First-principles data

| formula | symmetry | system | functional | remark | result |
|---|---|---|---|---|---|
| L21 Ru2TiSi | - | (110) surface plane, film thickness 18.9 Å | DFT (r2SCAN) | - | workfunction 4.33 eV |
| Ru2Pu | No. 227 | neutral antisite ruthenium on the plutonium sublattice, Ru-rich environment, 24 atoms per supercell | DFT (PBEsol) | doubtful | E_form 1.84 eV |
| AuKTe2 | No. 127 | arsenic atom occupying a tellurium lattice site, substitution level 1/16 | hybrid DFT (HSE06) | - | calculated largest energy gap near the Fermi level 0.796 eV; calculated HOMO-LUMO energy gap ΔE_HL 0.796 eV; total magnetic moment per cell 1 μB; maximum site-projected spin moment 0.350 μB |
| Hg2Cd3Te5 | No. 8 | arsenic atom occupying a tellurium lattice site (site 2 of 5), substitution level 1/15 | hybrid DFT (HSE06) | doubtful: it includes the strain energy of another functional's geometry | substitutional energy 1.72 eV |
| RbSbS2 | P-1 | As substituting for S (site 4 of 4), 1 in 16 | DSH | doubtful: the result may have an error that comes from the set-up or the analysis | maximum site-projected spin moment 0.468 μB |
| Ti3Co2 | P4/mmm | - | DFT (PBEsol) | doubtful: two programs disagree under PBEsol | magnetic moment 0.19 μ_B/atom |
| TiW2MoAl12 | Pmm2 | neutral W vacancy (site 2 of 2), 32-atom cell, from the pure elements | r2SCAN-L | doubtful: it includes the strain energy of another functional's geometry | E_form 0.72 eV |
| Ti2Te3 | No. 12 | (100) surface plane, film thickness 18.0 Å | DFT (PBEsol) | - | workfunction 4.50 eV |
| NiAuSnSb | P3m1 | - | PBEsol+DMFT | - | largest lasting magnetic moment of any d shell in the paramagnetic regime 0.034 μB; largest instantaneous d-shell magnetic moment 0.949 μB; quasiparticle mass enhancement 1/Z 1.104 |
| GaNbZr | No. 129 | (100) surface plane, film thickness 9.6 Å | WC | - | workfunction 3.77 eV |
| Al4CuCo3 | No. 123 | - | HSEsol | - | electronic density of states near the Fermi level (within about 0.4 eV) 0.230 states/eV per atom |
| AlCdCuS3 | No. 8 | (010) surface plane, film thickness 5.7 Å | BEEF-vdW | doubtful: it includes the strain energy of another functional's geometry | surface energy per unit area 0.50 J/m^2 |
| Ga2Ru3Mg3B | No. 189 | neutral antisite magnesium on the ruthenium sublattice, pure-element reservoirs, 27-atom supercell | r2SCAN+SOC | - | E_form 0.58 eV |
| SnSrBaGe | No. 5 | - | PET-OMAD-S (machine-learned potential) | - | volume per atom 33.1 Å^3/atom |
| Pt2Si | No. 157 | nickel atom occupying a platinum lattice site (11-fold site), substitution level 1/18 | DFT (PBEsol) | - | substitutional energy 0.24 eV |
| HfSrO3 | No. 63 | rhodium atom occupying a strontium lattice site (4-fold site), substitution level 1/8 | hybrid DFT (HSE06) | - | lattice parameter a 8.104 Å; b-axis length 8.137 Å; unit-cell parameter c 8.171 Å; average nearest-neighbor distance at the 4-coordinate dopant site 2.276 Å; change in cell volume per atom -1.532 % |
| Ir4Rh | I4/m | (110) surface, 4.3 Å film | v2-sregTM | - | workfunction 5.14 eV |
| CoFe4Mn3 | No. 12 | - | DFT (r2SCAN) | doubtful: the cell may not be fully relaxed | electronic density of states near the Fermi level (within about 0.4 eV) 0.837 states/eV per atom; spin polarisation near the Fermi level -46.61 %; maximum site-projected spin moment 3.522 μB |
| In2RhMg | No. 63 | (001) surface plane, film thickness 12.6 Å | DFT (r2SCAN) | - | calculated band gap 0.00 eV |
| HgZn2S3 | R3 | - | DFT (r2SCAN) | - | lattice parameter a 6.789 Å; unit-cell parameter c 19.43 Å |
| AuPd2Ca3 | No. 123 | (110) surface plane, film thickness 4.9 Å | DFT (PBEsol) | - | electronic density of states near the Fermi level (within about 0.2 eV) 0.411 states/eV per atom |
| Ag5La | No. 191 | platinum atom occupying a silver lattice site (6-fold site), substitution level 1/30 | hybrid DFT (HSE06) | doubtful | substitutional energy -1.25 eV |
| NiCoPd8Fe6 | No. 65 | - | HISS | doubtful: it includes the strain energy of another functional's geometry | formation energy referenced to the I4/mmm phases of Fe3Pd4Ni and Fe3Pd4Co -1.389 meV/atom |
| Hg2CdMg5Se8 | No. 8 | - | hybrid DFT (HSE06) | - | heat of formation -1.05 eV per atom |